Task: estimate the HSE06 result for Zr substituting for Zn in ZnMgO2 [Pmc2_1, No. 26] (ordered alloy) (remark: this charge state isn't settled).
Answer: distance from the Zr atom to its nearest neighbour, O (charge +2) 1.97 Å and displacement of the Zr atom from the lattice site (charge +2) 0.11 Å

Task: estimate the r2SCAN result for Zr substituting for Ti in rhombohedral TiBaO3 [R3m, No. 160] (remark: this charge state isn't settled).
Answer: distance from the Zr atom to its nearest neighbour, O (charge +1) 2.06 Å and displacement of the Zr atom from the lattice site (charge +1) 0.15 Å

Q: What does DD-RSH-CAM give for Zr on Al's site in MgAl2O4 spinel [Fd-3m]?
A: The distance from the Zr atom to its nearest neighbour, O (charge -2) is 2.23 Å and the displacement of the Zr atom from the lattice site (charge -2) is 0.26 Å.